First-principles data

HSE06 ΔSCF on r2SCAN+rVV10 geometries run on OH-terminated α-cristobalite SiO2(101) bearing 4.9 single Si–OH groups per square nanometer, C atom (in C7H17HfN2O2; bonded to H and 2 O) of the adsorbed product of the step O-Hf(NEtMe)3* + HCOOH → O-Hf(NEtMe)2(O2CH)* + HNEtMe (earlier: Hf(NEtMe)4 binds at O-H and loses NEtMe as HNEtMe), θ = 0.61 nm⁻² (remark: not checked against measurements; the product may have lower forms; less sure, as electrons probably drifted into a level that the hole pulls down) finished: C 1s CLS (ref. C bonded to H and 2 O in HCOOH gas) = -1.02 eV